DFT results

DFT-PBEsol predicts that a (10-10) slab of Ta₂NbN₃ (space group P-62m, no. 189) (film 9.0 angstroms in thickness) has a density of electronic states g(E) within roughly 0.2 eV on either side of the Fermi level of 0.498 states/eV per atom.